First-principles data

With PBEsol ΔSCF on r2SCAN geometries, we obtain for C on O's site next to N on O's site in α-Al2O3 in R-3c (charge -1, atom: N with 3 Al at 1.83 to 1.91 Å and 1 C at 1.85 Å, part of the defect) (remark: such values missed their lab check) a core-level N 1s binding-energy shift (relative to N on O's site at charge -1) of 1.25 eV.
Calculations on β-Ga2O3 (C2/m) with 5.56% H occupancy of the O sublattice (N_H = 3.2×10²¹ cm⁻³) (dopants: neutral and periodic, site neighbors: 3 Ga (1 tetrahedral), lattice: undoped r2SCAN, site symmetry: m, SOC: off) with LAK on r2SCAN geometries (remark: not checked against measurements; another form is close in energy, and other methods may prefer it; its carriers are neither clearly free nor bound) yield a calculated change in the band gap on doping (between the host-like band edges) of 0.505 eV.